Simulation summary

- monoclinic strontium lithium hafnium selenide Sr2Li2HfSe5 (C2/m), (001) in-plane biaxial strain of -0.5%: BEEF-vdW (remark: doubtful: the cell may not be fully relaxed) strain energy per atom 0.547 meV atom⁻¹
- orthorhombic RbKNaTiOF5 (Imm2): r2SCAN+D3(BJ) volume per atom 14.5 Å³/atom
- NiAl7 (Fm-3m): r2SCAN meta-GGA electron-phonon coupling parameter 0.480, electron mean free path at 300 K 9.148 nm
- trigonal cobalt lead germanide Co2PbGe2 (P-3m1): HSE06 hybrid DFT calculated Eg 0.00 eV
- cubic lithium aluminum germanide LiAlGe (F-43m): PET-OMAD-S (machine-learned potential) polycrystalline shear modulus in the Voigt-Reuss-Hill approximation 43.98 GPa, aggregate Young's modulus Y (VRH) 105.7 GPa, elastic modulus C11 110.0 GPa, elastic modulus C12 33.42 GPa, elastic modulus C44 48.25 GPa, VRH Poisson's ratio 0.201
- tetragonal BaCaIn2Al2Te8 (P422), (001) in-plane biaxial strain of -2%: HSE06 hybrid DFT calculated Eg^dir 1.672 eV
- rhombohedral Sn4Se3Te (R-3m), (0001) in-plane biaxial strain of -0.75%: DFT (PBEsol) volume per atom 27.2 Å³/atom
- tetragonal NaIn3P2Te2 (P-4m2): GAM formation enthalpy -0.24 eV/atom
- beta-Mg2Si, (111) in-plane biaxial strain of -1%: r2SCAN meta-GGA lattice constant a 6.294 angstrom, volumetric mass density 2.043 g cm⁻³, avg. NN distance rNN 2.718 angstrom, shortest Si–X distance (X in the first shell) 2.718 angstrom, longest Si bond length in the first coordination shell 2.747 angstrom, strain perpendicular to the (111) plane 0.399 % [measured: unstrained Mg2Si (Fm-3m): density = 1.94 g/cm³ (300 K); unstrained Mg2Si (β, cubic, Fm-3m): a = 6.39 Å (precipitate phase in Al-Mg-Si alloys)]
- monoclinic Pt2AgAu intermetallic (P2/m): EAM (force field) min. optical phonon freq. at Γ (imag. as negative) 57.54 cm⁻¹
- rhombohedral InAl4AsSb4 (R3m), -1.5% strain applied along the [11-20] axis: CHGNet 0.3.0 (machine-learned potential) (remark: without LO-TO splitting) highest Γ-point phonon frequency 258 cm⁻¹
- cubic Zr3GeO8 (P-43m): PET-OMat-S+D3(BJ) (machine-learned potential) min. optical phonon freq. at Γ (imag. as negative) 146.5 cm⁻¹, average κL at 300 K 6.753 W/(m K), mean κ_lat of the monoisotopic crystal at T = 300 K 6.842 W/(m K)
- cubic ZrNbAl4 intermetallic (F-43m): r2SCAN+rVV10 D(E) averaged from about 0.2 eV below to about 0.2 eV above EF 0.358 states/eV per atom
- tetragonal Mg2PbSiBi4 (I-4): HSE06 hybrid DFT formation enthalpy 0.05 eV/atom
- tetragonal copper indium gallium telluride CuInGa4Te8 (P-42m): DFT (PBEsol) formation enthalpy -0.26 eV/atom
- tetragonal magnesium copper tin telluride MgCu2SnTe4 (P-42m): DFT (PBEsol) (remark: without LO-TO splitting) highest Γ-point phonon frequency 281 cm⁻¹